Simulation summary

Crystal & Symmetry & System & Functional & Remark & Result \\
\hline
4H-SiC & P63mc & Si on C's site next to Ti on Si's site, 4H polytype, charge 0, on the C site with 4 Si at 1.89 Å and the Si site with 4 C at 1.88 to 1.89 Å, atom: Ti with 4 C at 1.99 to 2.33 Å and 4 Si at 2.35 to 2.64 Å, part of the defect & HSE06 ΔSCF on r²SCAN geometries & such values missed their lab check, which had only other elements & Ti 2p BE shift referenced to the titanium-on-silicon defect with charge 0 -0.92 eV \\
HZO & Pc & nitrogen-for-oxygen substitution adjacent to a titanium-for-hafnium substitution, polar orthorhombic phase, Hf and Zr in alternate (001) planes, charge +3, on the O site with 2 Hf at 2.04 to 2.13 Å and 1 Zr at 2.17 Å, atom: Ti with 6 O at 1.91 to 2.23 Å and 1 N at 1.98 Å, part of the defect & PBEsol ΔSCF on r²SCAN geometries & such values missed their lab check, which had only other elements & Ti 2p BE shift referenced to the titanium-on-hafnium defect with charge 0 -0.10 eV \\